Computed values

With r2SCAN meta-GGA, we obtain for a Zn atom (bonded to 4 O; 3.87 Å from the defect) at interstitial H (charge -1; as a hydroxyl; nearest metals Zn at 2.4 Å, Zn at 2.4 Å, Zn at 2.4 Å, Zn at 2.6 Å and Zn at 2.7 Å) in amorphous In-Zn-O with In:Zn = 1:5 (remark: such values missed their lab check; a learned potential made the glass; metals trap two of the electrons, and in HSE06 such forms are almost never as stable as charge +1; includes a lasting rearrangement of the glass) a nuclear quadrupole coupling constant C_Q of ⁶⁷Zn of 20.9 MHz and a quadrupolar asymmetry parameter η$_Q$ of 0.46.

With HSE06 on r²SCAN geometries, we obtain for a Zn atom (bonded to 4 O and 1 H; to 4 O without the defect; 1.77 Å from the defect) at an O vacancy with one H 2.5 Å away (charge -1; as H on metal; the missing O was bonded to 1 Ga and 2 Zn; the metals nearest to the vacant site are Ga at 1.6 Å, Zn at 1.7 Å, Zn at 2.2 Å, Ga at 2.9 Å and Ga at 3.3 Å) in amorphous Ga-Zn-O with Ga:Zn = 1:1 (remark: such values missed their lab check; a learned potential made the glass; metals trap two of the electrons) a nuclear quadrupole coupling constant C_Q of ⁶⁷Zn of 7.3 MHz.

With r²SCAN with semicore states, we obtain for a Zn atom (bonded to 4 O at 1.96 to 2.01 Å) in amorphous Ga-Zn-O with Ga:Zn = 1:5 (melt-quench model no. 6, without defects) (remark: such values missed their lab check; a learned potential made the glass; the sign means little, as η is near 1) a nuclear quadrupole coupling constant C_Q of ⁶⁷Zn of 11.4 MHz.

With LAK on r²SCAN geometries, we obtain for a Zn atom (bonded to 4 O; 2.99 Å from the defect) at an O vacancy holding two H (charge 0; as two H on metals; the missing O was bonded to 1 Ga and 3 Zn; nearest metals Ga at 1.8 Å, Zn at 2.1 Å, Zn at 2.2 Å, Zn at 3.1 Å and Zn at 3.2 Å) in amorphous Ga-Zn-O with Ga:Zn = 1:2 (remark: such values missed their lab check; a learned potential made the glass; includes a lasting rearrangement of the glass) a nuclear quadrupole coupling constant C_Q of ⁶⁷Zn of 28.7 MHz.

Calculations on a Zn atom (bonded to 4 O at 1.91 to 2.16 Å) in amorphous oxide with a metal composition of In:Ga:Zn = 2:1:3 (melt-quench model no. 7, without defects) with LAK on r²SCAN geometries (remark: such values missed their lab check; a learned potential made the glass; the sign means little, as η is near 1) yield a nuclear quadrupole coupling constant C_Q of ⁶⁷Zn of -13.7 MHz.

With HSE06 on r²SCAN geometries, we obtain for a Zn atom (bonded to 4 O; 2.45 Å from the defect) at an O vacancy holding two H (charge 0; as two H on metals; the missing O was bonded to 1 In and 2 Zn; nearest metals Zn at 1.9 Å, In at 2.1 Å, Zn at 2.1 Å, Zn at 2.8 Å and Zn at 3.0 Å) in amorphous oxide with a metal composition of In:Ga:Zn = 5:1:6 (remark: such values missed their lab check; a learned potential made the glass; includes a lasting rearrangement of the glass) a nuclear quadrupole coupling constant C_Q of ⁶⁷Zn of 25.2 MHz.

Calculations on a Zn atom (bonded to 4 O; 3.73 Å from the defect) at an O vacancy holding one H (charge -1; as H on metal; the missing O was bonded to 1 Ga and 3 Zn; nearest metals Zn at 1.5 Å, Ga at 1.7 Å, Zn at 2.0 Å, Zn at 2.3 Å and Ga at 3.4 Å) in amorphous oxide with a metal composition of In:Ga:Zn = 1:3:6 with HSE06 on r²SCAN geometries (remark: such values missed their lab check; a learned potential made the glass; metals trap two of the electrons, and in HSE06 such forms are almost never as stable as charge +1) yield a nuclear quadrupole coupling constant C_Q of ⁶⁷Zn of 26.3 MHz.

With LAK on r²SCAN geometries, we obtain for a Zn atom (bonded to 3 O; to 4 O without the defect; 1.70 Å from the defect) at an O vacancy (charge 0; the missing O was bonded to 2 In and 2 Zn; nearest metals Zn at 1.7 Å, In at 1.8 Å, In at 2.1 Å, Zn at 2.3 Å and Zn at 3.0 Å) in amorphous In-Zn-O with In:Zn = 1:1 (remark: such values missed their lab check; a learned potential made the glass; the sign means little, as η is near 1) a nuclear quadrupole coupling constant C_Q of ⁶⁷Zn of 18.1 MHz.

With HSE06 on r²SCAN geometries, we obtain for a Zn atom (bonded to 4 O; 2.09 Å from the defect) at an O vacancy (charge +2; the missing O was bonded to 2 Ga and 1 Zn; nearest metals Ga at 1.9 Å, Zn at 2.1 Å, Ga at 2.6 Å, Ga at 3.4 Å and Ga at 3.4 Å) in amorphous In-Ga-Zn oxide (In:Ga:Zn = 1:4:1) (remark: such values missed their lab check; a learned potential made the glass; includes a lasting rearrangement of the glass) a nuclear quadrupole coupling constant C_Q of ⁶⁷Zn of -26.8 MHz.

Calculations on a Zn atom (bonded to 5 O; 3.22 Å from the defect) at interstitial H (charge -1; as H on metal; nearest metals Zn at 1.9 Å, In at 1.9 Å, Zn at 1.9 Å, Zn at 3.2 Å and Zn at 3.2 Å) in amorphous In-Zn oxide (In:Zn = 1:2) with HSE06 on r²SCAN geometries (remark: such values missed their lab check; a learned potential made the glass; usually not the lowest form at this charge; includes a lasting rearrangement of the glass) yield a nuclear quadrupole coupling constant C_Q of ⁶⁷Zn of 17.5 MHz.

With HSE06 on r²SCAN geometries, we obtain for a Zn atom (bonded to 4 O; 3.20 Å from the defect) at two interstitial H from a split H2 (charge 0; as one H on metal and a hydroxyl; the metals nearest to either H are Zn at 1.9 Å, In at 1.9 Å, Ga at 2.4 Å, In at 2.5 Å and Zn at 3.2 Å) in amorphous InGaZnO4 of low density (4.75 g/cm³) (remark: such values missed their lab check; a learned potential made the glass) a nuclear quadrupole coupling constant C_Q of ⁶⁷Zn of 34.8 MHz.

With r2SCAN meta-GGA, we obtain for a Zn atom (bonded to 4 O; 3.07 Å from the defect) at an O vacancy holding two H (charge +2; as one H on metal and a hydroxyl; the missing O was bonded to 2 In and 2 Zn; nearest metals In at 1.9 Å, Zn at 2.1 Å, Zn at 2.2 Å, Ga at 3.1 Å and In at 3.2 Å) in amorphous oxide with a metal composition of In:Ga:Zn = 1:1:4 (remark: such values missed their lab check; a learned potential made the glass) a nuclear quadrupole coupling constant C_Q of ⁶⁷Zn of 15.7 MHz and a quadrupolar asymmetry parameter η$_Q$ of 0.66.

Calculations on a Zn atom (bonded to 5 O; 3.64 Å from the defect) at interstitial H (charge +1; as a hydroxyl; nearest metals Zn at 2.3 Å, Ga at 2.6 Å, In at 2.6 Å, In at 2.7 Å and Ga at 2.9 Å) in amorphous oxide with a metal composition of In:Ga:Zn = 2:3:1 with HSE06 on r²SCAN geometries (remark: such values missed their lab check; a learned potential made the glass; the sign means little, as η is near 1) yield a nuclear quadrupole coupling constant C_Q of ⁶⁷Zn of -6.1 MHz.

Calculations on a Zn atom (bonded to 4 O at 1.92 to 2.07 Å) in amorphous In-Zn-O with In:Zn = 2:1 (melt-quench model no. 3, without defects) with r²SCAN with semicore states (remark: such values missed their lab check; a learned potential made the glass) yield a nuclear quadrupole coupling constant C_Q of ⁶⁷Zn of 21.5 MHz.

Calculations on a Zn atom (bonded to 4 O; 3.33 Å from the defect) at interstitial H (charge -1; as a hydroxyl; nearest metals Zn at 2.5 Å, In at 2.5 Å, Zn at 2.6 Å, In at 2.7 Å and Zn at 2.7 Å) in amorphous In-Zn-O with In:Zn = 1:3 with r2SCAN meta-GGA (remark: such values missed their lab check; a learned potential made the glass; it may ionize in a larger cell; metals trap two of the electrons, and in HSE06 such forms are almost never as stable as charge +1) yield a nuclear quadrupole coupling constant C_Q of ⁶⁷Zn of 20.1 MHz and a quadrupolar asymmetry parameter η$_Q$ of 0.10.

With LAK on r²SCAN geometries, we obtain for a Zn atom (bonded to 4 O at 1.91 to 2.07 Å) in amorphous oxide with a metal composition of In:Ga:Zn = 3:1:1 (melt-quench model no. 8, without defects) (remark: such values missed their lab check; a learned potential made the glass) a nuclear quadrupole coupling constant C_Q of ⁶⁷Zn of -24.2 MHz.